Ba2YSbO6 [R-3, rhombohedral] / hybrid DFT (HSE06) / mean electron mass 0.40 electron masses
LaAlTa2O8 [P2/m] / DFT (PBEsol) (remark: doubtful) / mean electron mass 0.99 electron masses
BaCaZnSb2 [Cmc21] / AK13 / mean electron mass 0.35 electron masses
CuGa4AlTe8 [P-42m, tetragonal] / r2SCAN+rVV10+SOC / mean electron mass 0.33 electron masses
Te4AsP3I4 [P3m1, trigonal] / DFT (LDA) (remark: doubtful) / mean electron mass 0.19 electron masses
half-Heusler NbFeBi / TASK / mean electron mass 0.36 electron masses
Zn3Se2Te [P3m1, trigonal] / DFT (PBEsol) / mean electron mass 0.08 electron masses
Mg4S2SeTe [Cm, monoclinic] / MGGAC / mean electron mass 0.33 electron masses
InGa4P3As2 [R3m, rhombohedral] / DFT (PBEsol) / mean electron mass 0.06 electron masses
K4PdPtS4 [Cm, monoclinic] / DFT (PBEsol) (remark: doubtful) / mean electron mass 0.85 electron masses
CdHg2BeS4 [Cm, monoclinic] / DFT (PBEsol) / mean electron mass 0.11 electron masses
Na2PbS2 [P-3m1, trigonal] / WC / mean electron mass 0.31 electron masses
BaGaPO [P3m1, trigonal] / TM / mean electron mass 0.30 electron masses
K2SnHfSe4 [P2/m] / r2SCAN+SOC (remark: doubtful: the gap is so narrow that the bands may be inverted) / mean electron mass 0.57 electron masses
MgZnSe2 [Cm, monoclinic] / r2SCAN+D3(BJ)-ATM / mean electron mass 0.17 electron masses
SnGeSi4 [Cm] / DFT (LDA) / mean electron mass 0.25 electron masses